Simulation summary

An O atom (neighbours Ga at 1.85 Å (which has 5 O), Ga at 1.85 Å (4 O), Zn at 2.08 Å (4 O)) in InGaZnO₄ in a low-density amorphous state at 4.75 g/cm³ (pristine structure from quench run 6, 1 eV line broadening, absolute energy scale set by the measured peak of ZnO) was studied in LAK with a full core hole on r2SCAN geometries (remark: such values missed their lab check; a learned potential made the glass), where its onset energy of the oxygen K-edge NEXAFS spectrum at the 0.25 Mb level equals 532.26 eV, its O K-edge XAS centroid (528–548 eV) equals 538.69 eV, its O K-edge XAS peak position (1st of 3 peaks) equals 534.6 eV, its O K-edge photoabsorption peak location (no. 2 of 3) equals 538.8 eV and its O K-edge photoabsorption peak location (no. 3 of 3) equals 545.7 eV. The reaction Si-O + H2 → Si-H + H-O of one molecule with one Si-O bond in La₂Si₂O₇ in non-crystalline form (one typical bond, r(Si–O) = 1.61 Å, CN(attacked Si) = 4 O, CN(leaving O) = 1 Si + 2 La, θ at O = 100°, 143° relative to the bond) was studied in rev-vdW-DF2 on r2SCAN+rVV10 geometries (remark: barely checked against measurements; a learned potential made the glass; probably about 0.2 eV too low, to judge by coupled cluster on molecules; the search is unsure in glasses with a metal; includes the molecule's move from another atom, where it may react more easily; the attacked bond doesn't fully break), where its activation energy Ea from the lowest-energy pre-reaction state at the bond equals 1.61 eV. the gas-phase ligand-exchange reaction GaHF₂ + SiH₄ → GaH₂F + SiH₃F was studied in r2SCAN-D4//ωB97X-D3(BJ) (remark: not checked against measurements), where its 298 K activation enthalpy for the singlet channel measured from the separated-reactant asymptote equals 11.6 kJ mol⁻¹. Within PBEsol, the band of the symmetric Si-Cl stretch of Cl bonded to Si (mixed with the skeletal bend at Si bonded to two Cl, O and Si; Si-Si stretch of Si bonded to three Cl and Si; the lower in wavenumber of 2 such; one mode per cell) at the reacting site after the step O-H* + Si2Cl6 → O-Si(SiCl3)Cl2* + HCl (SiCl3 = trichlorosilyl) on amorphous SiO₂ with a surface OH density of 4.1 nm⁻² (1.5 nm² surface cell) (remark: not checked against measurements; one small patch, and a learned potential made the glass; the product may have lower forms; less sure, as it couples to atoms that were held) is found to have an integrated IR absorption intensity per cell, polarised along the surface normal of 1.2 km/mol. Within LAK on r2SCAN+rVV10 geometries, 2H-WS2 (P63/mmc) with I on 2.08% of the S sites (7.7×10²⁰ cm⁻³) (bulk layered crystal, periodic array of neutral dopants, at the undoped r2SCAN+rVV10 lattice, no spin-orbit coupling) (remark: not checked against measurements; its carriers are neither clearly free nor bound) is found to have a magnetic moment per dopant atom of 0.32 Bohr magnetons, an I magnetic moment of 0.02 Bohr magnetons and a spin magnetic moment on the atoms coordinating I of 0.22 Bohr magnetons. Within HSE06, boron on the gallium site next to gallium on the arsenic site in zinc blende GaAs [F4̄3m] (charge +1, spin 1/2, about Cs symmetry, nucleus: B with 1 Ga at 2.09 Å and 3 As at 2.14 to 2.16 Å, part of the defect, 2.09 Å from the atom with the most spin) (remark: probably depends on the cell's size; in a test radical the isotropic part was over 25% off the all-electron value) is found to have a ¹¹B Fermi contact term A_iso of -12.3 MHz and an axial part b of the boron-11 hyperfine tensor (where A∥ = a + 2b) of -0.38 MHz. Within rev-vdW-DF2, the reaction MoCl4* → MoCl3* + Cl* on Si-terminated tetragonal MoSi2(112) precovered with 8.1 Cl per nm² (1.24 nm² cell) (remark: this method missed its lab check on clean surfaces' barriers; the surface itself rearranges; the layer has a lower arrangement that the search missed; may include a further rebuilding of the surface; no saddle, and the path may rise further) is found to have a maximum energy along the proposed reaction path, relative to the adsorbed reactant of 1.67 eV. Within LC-ωPBE, a near-interface Ge dangling bond with three Ge back-bonds at HfO₂/Ge(001) (0.6 Å into the Ge from interface 1, the upper (001) face of Ge against HfO2, total charge 0, reaction: Ge• + HCl → Ge-Cl + H) (remark: one path at one site in one model; the released atom ends up bonded, not free; an end point may not be fully relaxed; more than one step, with one saddle converged; the path dips below its start; not checked against measurements) is found to have a forward barrier height of 0.72 eV.